Compound & Space group & Functional & Remark & Alloy formation enthalpy from the I4/mmm parent compounds RhPd8 and RhAu8 [meV per atom] \\
\hline
RhPd5Au3 intermetallic & Imm2 & MS-PBEl & doubtful: it includes the strain energy of another functional's geometry & -33.94 \\